Calculated properties

the aqueous cleavage of the Si-N bond of SiF3-NHSiH3 (a cluster model of silicon nitride) by water (helped by H2PO4⁻), 3 further explicit waters, etchant at 1 mol/L, associative path by ωB97M-V/SMD//B3LYP-D4 (remark: this method missed its lab check) => Gibbs free energy of intermediate 7 (adduct) relative to the separated reactants at 25 °C -30.9 kJ/mol, Gibbs energy of the eighth transition state relative to the separated reactants (Si-N breaks, 25 °C) -7.8 kJ/mol, G<sub>rel</sub> of the product complex (25 °C, reference: infinitely separated reactants) -45.1 kJ/mol
nucleophilic cleavage by F⁻ of the Si–N bond in the Si(NH<sub>2</sub>)<sub>2</sub>F-NHSiH<sub>3</sub> cluster model of Si3N4 in aqueous media, 6 additional explicit H₂O, etchant at 1 mol L⁻¹, associative reaction path by ωB97M-V/SMD//B3LYP-D4 (remark: this method missed its lab check) => Gibbs free energy of intermediate 7 (adduct) relative to the separated reactants at 25 °C 28.6 kJ/mol, Gibbs energy of the eighth transition state relative to the separated reactants (H transfer, 25 °C) 29.9 kJ/mol, Gibbs energy of the eighth intermediate relative to the separated reactants (adduct, 25 °C) 28.3 kJ/mol, G<sub>rel</sub> of the product complex (25 °C, reference: infinitely separated reactants) -26.8 kJ/mol
aqueous-phase silicon–nitrogen bond hydrolysis assisted by H<sub>2</sub>SO<sub>4</sub> in silicon nitride modeled as the Si(NH<sub>2</sub>)<sub>2</sub>F-NHSiH<sub>3</sub> cluster, microsolvated by 3 additional H2O, c(preassociated etchant) = 1 mol/L, associative path by ωB97M-V/SMD//B3LYP-D4 (remark: this method missed its lab check) => Gibbs free energy of intermediate 7 (adduct) relative to the separated reactants at 25 °C -91.4 kJ/mol, Gibbs energy of the eighth intermediate relative to the separated reactants (adduct, 25 °C) -105.1 kJ/mol, Gibbs energy of the ninth transition state relative to the separated reactants (Si-N breaks, 25 °C) -85.6 kJ/mol, G<sub>rel</sub> of the product complex (25 °C, reference: infinitely separated reactants) -126.3 kJ/mol
aqueous-phase silicon–nitrogen bond hydrolysis assisted by H<sub>3</sub>PO<sub>4</sub> in silicon nitride modeled as the Si(NH<sub>2</sub>)F<sub>2</sub>-NHSiH<sub>3</sub> cluster, 3 additional explicit H₂O, etchant at 1 mol L⁻¹, associative reaction path by PBE0-D3(BJ)/SMD//B3LYP-D4 (remark: this method missed its lab check) => Gibbs free energy of intermediate 7 (adduct) relative to the separated reactants at 25 °C -53.7 kJ/mol, Gibbs energy of the eighth transition state relative to the separated reactants (Si-N breaks, 25 °C) -7.0 kJ/mol, G<sub>rel</sub> of the product complex (25 °C, reference: infinitely separated reactants) -61.5 kJ/mol